DFT results

DFT-r2SCAN gives the hexagonal In3Ni2Y3 (11-21) surface in P-62m a ΔE_O* (r2SCAN) of -2.363 eV.

r2SCAN+U predicts that monoclinic Ca3O32P8V4Zn in C2/m has a calculated VBM–CBM gap of 1.6 eV.

the study of adsorption in BEEF-vdW (on RPBE's structures) gives the trigonal CGeTiV (10-10) surface in P-3m1 a σ_BEEF-vdW(ΔE_ads(H)) of 0.14 eV, a σ(E_ads) of OH from the BEEF-vdW ensemble of 0.25 eV and a Bayesian error estimate (BEEF-vdW) for the difference in hydrogen and OH adsorption energies of 0.15 eV.

DFT-r2SCAN predicts that perovskite potassium trifluoromagnesate has a formation energy from the elements of -3.6 eV per atom.

r2SCAN+rVV10 predicts that monoclinic As3Sr2Zn2 in C2/m has a formation energy from the elements of -1.0 eV per atom.

DFT-r2SCAN predicts that the cubic AlCu2Ti (1 0 0) surface in Fm-3m has a surface formation energy of 2.1 J/m2.

r2SCAN+rVV10 predicts that tetragonal Ag2AsCuSe4 in I-42m has an elastic shear modulus of 15 GPa and a modulus of elasticity of 42 GPa.

DFT-r2SCAN predicts that monoclinic CaO6RuSrY in P2_1 has a maximum local magnetic moment of 1.60 μB, a volume magnetization μ0M of 0.00 T and an E(lowest non-FM order) − E(FM) of -29 meV per magnetic atom.

DFT-r2SCAN predicts that cubic FeHf in Pm-3m has an elastic shear modulus of 85 GPa and a modulus of elasticity of 216 GPa.

DFT-r2SCAN gives tetragonal Al4Pd4Pt5 in I4/m a calculated VBM–CBM gap of 0.0 eV.

DD-RSH-CAM gives orthorhombic Na2P2Si in Ibam a calculated VBM–CBM gap of 1.9 eV.

GW (G0W0@r2SCAN) gives orthorhombic dipotassium peroxide (K2O2) in Cmce (start: r²SCAN) a calculated VBM–CBM gap of 5.4 eV.

r2SCAN+rVV10 predicts that rhombohedral Cu3SeTe3V in R3m has a DOS effective mass of electrons mde of 4.32 m_0, a hole density-of-states effective mass of 0.44 m_0, a minimum CB to CB+1 separation ΔE_min around the CBM of 0.00 eV, a m*e along the lightest axis of 2.03 m_0, a maximum directional electron effective mass of 2.10 m_0 and an energy separation between the CBM and the opposite-spin conduction band edge of 0.00 eV.

DFT-r2SCAN predicts that hexagonal BCo6Si2 in P-62m has a bulk modulus B0 of 230 GPa.

r2SCAN+rVV10 gives the orthorhombic O3PdSr2 (0 0 1) surface in Immm a surface formation energy of 0.9 J/m2.

DFT-r2SCAN predicts that orthorhombic B3HfMn in Cmcm (without spin polarization) has a mean atomic volume of 9 Å^3/atom.